{"formula": "Ga4Al3As7", "sg": "R3", "case": "at 2 GPa", "xc": "hybrid DFT (HSE06)", "lattice constant a [Å]": 10.53, "lattice constant c [Å]": 9.749, "density [g/cm³]": 4.706, "mean distance to the nearest neighbour [Å]": 2.436, "shortest distance from Al to its first shell of neighbours [Å]": 2.435, "longest distance from Al to its first shell of neighbours [Å]": 2.436}
{"formula": "MoCo3Si4", "sg": "R3", "xc": "DFT (r2SCAN)", "lattice constant a [Å]": 6.376, "lattice constant c [Å]": 8.014, "density [g/cm³]": 6.798, "mean distance to the nearest neighbour [Å]": 2.309}
{"formula": "tetragonal Ag7 Mn1", "sg": "I4/mmm, tetragonal", "xc": "DFT (PBEsol)", "lattice constant a [Å]": 5.734, "lattice constant c [Å]": 8.003, "density [g/cm³]": 10.22, "mean distance to the nearest neighbour [Å]": 2.848}
{"formula": "monoclinic Ag2 F4 O2 Ru1", "sg": "C2/m, monoclinic", "xc": "DFT (r2SCAN)", "lattice constant a [Å]": 9.840, "lattice constant b [Å]": 5.717, "lattice constant c [Å]": 5.440, "density [g/cm³]": 5.380, "mean distance to the nearest neighbour [Å]": 1.926, "β of the conventional cell [°]": 121.0}